First-principles data

crystal  symmetry  system  functional  remark  result
clean Si(001)-(2×1)  -  reaction PH3(g) → PH2* + H* (dissociative adsorption; PH2 goes to the Si atom and H to the Sn atom) at the two atoms of one dimer (bare Si and bare Sn), 2.36 nm² slab cell  r2SCAN+rVV10  -  zero-point correction to E_a from the adsorbed state -0.12 eV; zero-point energy correction to the transition-state energy relative to the separated reactants -0.02 eV; zero-point vibrational contribution to ΔE_ads in the pre-reaction state 0.10 eV; zero-point vibrational contribution to the energy of reaction, with the separated reactants as the zero of energy and the product as the final state 0.02 eV
alpha-alumina  R-3c  point defect P_O, defect charge +5, off-center P resembling an interstitial next to a vacancy, scattering by free carriers excluded, 1e20 defects per cm³, mean over crystal directions  r2SCAN + T-matrix and Boltzmann transport  this method missed its lab check on dopants that give free carriers; the defect's scattering is probably a little low  κ_ph at T = 200 K 36.7 W m-1 K-1; κ_ph at T = 400 K 18.5 W m-1 K-1; κ_ph at T = 600 K 13.3 W m-1 K-1